According to r2SCAN ΔSCF, an O atom (neighbours Zn at 1.97 Å (which has 4 O), Zn at 1.98 Å (4 O), In at 2.09 Å (5 O), Zn at 2.27 Å (4 O); 2.37 Å from the defect) at an O vacancy (charge 0; the missing O was bonded to 1 In and 3 Zn; nearest metals Zn at 1.7 Å, Zn at 1.9 Å, In at 2.0 Å, Zn at 2.5 Å and Ga at 3.5 Å) in amorphous InGaZnO4 (remark: not checked against measurements; a learned potential made the glass; it may ionize in a larger cell) has an O 1s chemical shift in binding energy, referenced to the average of all O sites in the defect-free film of -0.36 eV. According to RPBE//rev-vdW-DF2, the reaction Ru(Me-amd)* + O* → Ru(CH3NC(CH3)NCH2)* + OH* on Ru(10-15) (Me-amd: N,N'-dimethylacetamidinate) has a ΔE‡ from the separately adsorbed reactants of 1.44 eV. At the ωB97M-V/SMD//B3LYP-D4 with no outer waters level, the aqueous conversion of [In(C6H4O2)(OH)(H2O)3] (octahedral, singlet, ligand bound by 2 phenolic O) to [In(C6H4O2)(OH)(H2O)4] (pentagonal bipyramidal, singlet, ligand bound by 2 phenolic O) (balanced by liquid water; ligand, in any protonation state: catecholate) (remark: not checked against measurements) shows a ΔG°(25 °C) of 21.4 kJ/mol. According to DD-r2SCAN, the C_i defect in corundum (Al2O3) (net spin 1 μB at charge +1 and 0 μB at charge 0, in a metastable form at charge 0) (remark: one charge is never the lowest (negative U); one vibration describes it poorly; the carrier changes its orbital on the way; such barriers missed their lab check, and real ones can be far lower) has a Marcus barrier for electron capture in charge state +1 of 0.33 eV and a Marcus activation energy for hole capture by the defect in charge state 0 of 0.61 eV. According to ωB97M-V//ωB97X-D3(BJ), the gas-phase dissociation GeHEt2⁻ → GeEt2⁻ + H (remark: not checked against measurements) has a D(0 K) of 3.04 eV. According to scalar-relativistic r2SCAN, a free pair of neutral sodium and selenium atoms (lowest electronic state found, spin-unrestricted) has a ⟨S²⟩ at 0.5 Å of 0.75, a ⟨S²⟩ at 0.6 Å of 0.76, a ⟨S²⟩ at 0.7 Å of 0.76, a ⟨S²⟩ at 0.8 Å of 0.76, a ⟨S²⟩ at 0.9 Å of 0.76 and a ⟨S²⟩ at 1 Å of 0.76. According to RPBE, O vacancy near the amorphous HfO2/amorphous Al2O3 interface (0.9 Å into the amorphous Al2O3 from interface 1, total charge 0, reaction: the O vacancy + H2 → 2 H on its cations) (remark: one path at one site in one model; the products have a lower arrangement; not checked against measurements) has a back-reaction barrier, E_b,rev of 1.01 eV and a reaction energy of -0.80 eV. At the DFT (r2SCAN) level, the C_O–V_O center in monoclinic HfO2 in P21/c (in its lowest form at each charge) (remark: the supercell may bias an open shell's anisotropy; not checked against measurements) shows a P_min (q = -1, E_F at VBM), lowest principal value of the elastic dipole tensor P_ij (P > 0 for expansion) of 3.4 eV, an intermediate principal double-force moment of the defect (elastic dipole, positive = expansive), charge -1, Fermi level at the top of the valence band of 5.1 eV and a maximum eigenvalue of the elastic dipole tensor P_ij for q = -1 and E_F = E_VBM (positive = expansive) of 10.1 eV. At the ωB97X-D3(BJ) level, gas-phase ligand exchange between Co(CH2CHCH2)(CO)3 and BH3 to form CoH(CO)3 and BH2CH2CHCH2 shows a reaction entropy change ΔS at 298 K and a pressure of 1 bar of 47.7 J/(mol K) and a zero-point vibrational energy contribution to the heat of reaction of 0.9 kJ/mol. According to harmonic transition-state theory on RPBE//rev-vdW-DF2, the reaction (Cp)* → CHCHCHCHCH* on Si-terminated CoSi2(111) has a log10 of the forward rate constant in s⁻¹ at 200 °C of 2.7, a log10 of the forward rate constant in s⁻¹ at 300 °C of 4.5, a log10 of the forward rate constant in s⁻¹ at 400 °C of 5.7 and a lg(k_rev/s⁻¹) at 300 °C of 4.9. According to r2SCAN+rVV10, Mg-doped monoclinic ZrO2 (P21/c) with Mg on 3.12% of cation sites and charge-compensating vacancies on 1.56% of O sites (clamped to the polar phase's (111) plane at +1% biaxial strain, in its own lowest orientation, one quasi-random Zr31MgO63 cell) (remark: the monoclinic phase is strongly distorted) has a volumetric mass density of 5.982 g/cm³ and an effective frequency of the polar phonons of 332 1/cm. According to r2SCAN-D4//ωB97X-D3(BJ), gaseous Mo(NtBu)(NMe2) (name: (tert-butylimido)(dimethylamido)molybdenum) (remark: not checked against measurements) has an electron affinity (vertical) of 0.42 eV, an adiabatic electron affinity of 0.50 eV and a vertical detachment energy of the anion of 0.48 eV. According to DFT-PBEsol, the band of the torsion of OH bonded to Hf (one mode per cell) at the reacting site before the step Hf-O-H* + SiH3(NiPr2) → Hf-O-SiH3* + HNiPr2 (earlier: HfCl4 binds at O-H and loses Cl as HCl, then H2O replaces the grafted group's Cl with OH, releasing HCl (three times)) on alpha-cristobalite SiO2 (101) surface carrying 4.9 × 10¹⁴ single silanols/cm² (1.6 nm² cell) (remark: such values missed their lab check in r2SCAN+rVV10; less sure, as it couples to atoms that were held) has a harmonic vibrational frequency of 419 1/cm. According to HSE06 (relaxed in HSE06), an interstitially incorporated O2 molecule in amorphous indium-gallium oxide (In:Ga molar ratio of 2:1) (at a site beside a void where it rests at charge 0 as a triplet O2 molecule, with O bonded to Ga at 2.33 Å, and O bonded to In at 2.41 Å) (remark: a learned potential made the glass; not checked against measurements, and a related check on crystals missed; one site in one model) has a (-/0) CTL below the CBM of 1.26 eV. At the DFT-PBEsol level, fcc Cu Σ11 (332)[1-10] symmetric tilt grain boundary containing C solute (one solute atom per 1.20 nm²) (remark: only its sign in r2SCAN was checked against measurements) shows a Rice-Wang ΔW_sep per solute, most favorable free-surface site on either side of the fracture (< 0 embrittling) of 0.39 eV. At the rev-vdW-DF2//r2SCAN+rVV10 level, the reaction 1/2 Cl2(g) → Cl(surface) on Si(100)-p(2×2) + 13.5 Cl/nm², adsorbed on the bare buckled-dimer surface (1.18 nm² cell) (remark: r2SCAN+rVV10 missed its lab check on metals; a rebuilt layer, which a real surface needn't reach) shows an average reaction energy from zero to this coverage of -2.03 eV and a coverage-averaged reaction energy, 10.2 nm⁻² → this coverage of -1.58 eV.